{"formula": "gaseous MoF5(SMe)⁻", "case": "doublet, anion of: pentafluoro(methanethiolato)molybdenum", "xc": "ωB97X-D3(BJ)", "zero-point energy [eV]": 1.363}